Calculated properties

## tetragonal FeNiZn₂ in P4/mmm, (110) surface plane, 7.4 Å film
DFT (r2SCAN) results
density of electronic states g(E) within roughly 0.2 eV on either side of the Fermi level: 0.569 states/eV per atom
spin polarization around the Fermi energy: -36.44 %
maximum site-projected spin moment: 2.937 μ_B

## NiCu3 in I4/mmm
r2SCAN+rVV10 results
density of electronic states g(E) within roughly 0.2 eV on either side of the Fermi level: 0.345 states/eV per atom